DFT results

Within r2SCAN, a V_N–O complex near the Si(001)/Si3N4 interface (depth in a-Si3N4 = 0.3 Å, relative to interface 1) (remark: one site in one model; the defect moves or rebonds away from this site; includes a wider rearrangement of the stack; its depth differs with its charge; not checked against measurements) is found to have a passivation reaction energy (negative if exothermic) exchanging atoms with O2 molecules (Fermi level at mid-gap of Si) of -7.28 eV and a passivation reaction energy (negative if exothermic) from H2O, releasing H2 (Fermi level at mid-gap of Si) of -4.79 eV. an N vacancy with added O near the Al2O3/GaN(0001) interface (6.2 Å from the Al2O3/N-face GaN(000-1) interface (interface 2), on the GaN side) was studied in r2SCAN (remark: one site in one model; not checked against measurements), where its passivation reaction energy (negative if exothermic) exchanging atoms with O2 molecules (Fermi level at mid-gap of GaN) equals -5.39 eV and its passivation reaction energy (negative if exothermic) from H2O, releasing H2 (Fermi level at mid-gap of GaN) equals -2.90 eV. Within HISS, a Si dangling bond (backed by two Si and one O) with added O near the interface of HfSiO4 on Si(001) (depth 0.6 Å in the Si, lower (001) face against HfSiO4, interface 2) (remark: one site in one model; the site was built around H, so may be tight; a lower structure may be missing; the passivant also bonds to other atoms; includes a wider rearrangement of the stack; not checked against measurements) is found to have a passivation reaction energy (negative if exothermic) exchanging atoms with O2 molecules (Fermi level at mid-gap of Si) of -5.23 eV and a passivation reaction energy (negative if exothermic) from H2O, releasing H2 (Fermi level at mid-gap of Si) of -2.47 eV. an N vacancy with added O near the interface of SiO2 on Si3N4 (model 2) (0.0 Å into the amorphous Si3N4 from interface 1) was studied in HSE06 (remark: one site in one model; not checked against measurements), where its passivation reaction energy (negative if exothermic) exchanging atoms with O2 molecules (Fermi level at mid-gap of amorphous Si3N4) equals -4.65 eV and its passivation reaction energy (negative if exothermic) from H2O, releasing H2 (Fermi level at mid-gap of amorphous Si3N4) equals -2.04 eV.